According to DFT (r2SCAN), Cs3AgTe (No. 176) (-1.5% uniaxial strain along [0001]) has a mean transverse strain of 0.329 %.

At the SG4 level, MgAg2SiTe4 (I-42m) shows a calculated band gap of 0.60 eV.

At the PET-OMAD-S (machine-learned potential) level, MgSnP2O8 (No. 12) shows a volume of 11.5 Å³/atom.

According to HSEsol, Mg2ZnC3N6 (No. 12) has a calculated band gap of 4.32 eV.

According to DFT (LDA), GeSi2 (No. 74) (+1% uniaxial strain along [010], other dimensions held) has a calculated band gap of 0.33 eV.

At the PBE0@PBE level, zinc-blende AlAs (No. 216) (at 3 GPa) shows a calculated band gap of 2.67 eV. When AlAs (cubic, F-43m) at ambient pressure is measured, the band gap is 2.16 eV (indirect).

According to DFT (LDA), Nb2Ru5Ir (No. 38) has a density of states within about 0.2 eV of the Fermi level of 1.289 states/eV per atom.

At the DFT (r2SCAN) level, KLiBe2Sb2 (P-3m1) shows a density of 3.848 g/cm³, a mean distance to the nearest neighbour of 2.703 Å, a lattice constant a of 4.199 Å, a lattice constant c of 8.695 Å and a mean distance from the Sb site to its 3 nearest neighbours of 2.494 Å.

At the DFT (LDA) level, CsLuInF7 (No. 38) (remark: doubtful: it includes the strain energy of another functional's geometry) shows a formation energy of -3.42 eV/atom.

At the HISS level, Hf2ZrN (Cmmm) shows a volume of 17.7 Å³/atom.

At the hybrid DFT (HSE06) level, BaTa2O6 (No. 55) shows a lowest optical phonon at the zone centre (negative if imaginary) of 49.14 cm⁻¹.

At the HSE06+D3 level, OF2 (I41/amd) (at 0.5 GPa) shows a change in volume of -7.303 %.

According to DFT (PBEsol), Rh3NiGa2 (No. 164) (+1.5% shear strain between [0001] and [11-20]) (remark: doubtful: two programs disagree under PBEsol) has a net magnetic moment of 0.15 μB/atom.

According to DFT (r2SCAN), Cs4AgI3 (Cmmm) (at 4 GPa) has a volume of 43.9 Å³/atom.

At the DFT (r2SCAN) level, Li2BaTiO4 (No. 121) shows a formation energy of -2.87 eV/atom.

At the DFT (r2SCAN) level, SnMg3SeTe3 (No. 25) shows a lowest optical phonon at the zone centre (negative if imaginary) of 17.23 cm⁻¹, a mean electronic relative permittivity of 6.092 and a long-wavelength refractive index (mean over directions) of 2.468.

According to hybrid DFT (HSE06), TiGeO4 (No. 88) has a calculated smallest direct gap of 4.346 eV.

At the GFN1-xTB (tight binding) level, In5P4Sb (I-4m2) (-3% biaxial strain in the (001) plane) shows an energy relative to the unstrained cell of 11.36 meV/atom and a mean in-plane stress, positive in tension of -2.163 GPa.

According to hybrid DFT (HSE06), HgZn4S4Te (No. 160) has a calculated band gap of 0.80 eV.

At the DFT (PBEsol) level, NbRh2Hg (No. 139) (-1% biaxial strain in the (001) plane) (remark: without LO-TO splitting) shows a highest zone-center phonon frequency of 197 cm-1.

According to PET-MAD-S 1.6 (machine-learned potential), WZn2Ag (No. 123) has a formation energy of 0.16 eV/atom.

According to DFT (r2SCAN), V2Al3 (C2/m) (+2% uniaxial strain along [001], other dimensions held) (remark: without LO-TO splitting) has a highest zone-center phonon frequency of 364 cm-1.

At the PET-MAD-S 1.6 (machine-learned potential) level, HgGa4Bi4Se (R3m) shows an elastic constant C44 of 19.23 GPa, a Poisson's ratio (Hill average) of 0.282, a longitudinal speed of sound in a polycrystal of 3.140 km/s, a transverse speed of sound in a polycrystal of 1.729 km/s and an elastic Debye temperature of 181.3 K.

According to DFT (PBEsol), Pb2Cd2Se3Te (Pm) has a formation energy of -0.36 eV/atom.

According to DFT (r2SCAN), Cs2SiCl5Br (No. 107) has a static dielectric constant of 5.2.

According to AM05, SrRuSn3 (No. 107) has a calculated band gap of 0.00 eV.

At the DFT (r2SCAN) level, Rb2GeF2Cl4 (No. 139) (on the lattice of Cs2GeF2Cl4) (remark: without LO-TO splitting) shows a highest zone-center phonon frequency of 596 cm-1.

At the hybrid DFT (HSE06) level, SrMgGaGe2 (No. 119) shows a calculated band gap of 0.00 eV.

According to GFN1-xTB (tight binding), SnGe12Si3 (No. 156) has a shear modulus (Hill average) of 28.89 GPa, a Young's modulus (Hill average) of 75.49 GPa, an elastic constant C11 of 105.3 GPa, an elastic constant C12 of 51.22 GPa, an elastic constant C13 of 37.31 GPa and an elastic constant C33 of 123.2 GPa.

At the DFT (PBEsol) level, AuPdCuSn (No. 119) (remark: without LO-TO splitting) shows a highest zone-center phonon frequency of 169 cm-1.

According to EAM (force field), Ti3Co2Ag (No. 123) (remark: doubtful: it relaxed to a cell whose proportions differ from the given one's by over 8%) has a volume of 15.4 Å³/atom.

At the HSE06+D3(BJ) level, WMo2S2Se4 (Cm) shows a formation energy of -0.83 eV/atom.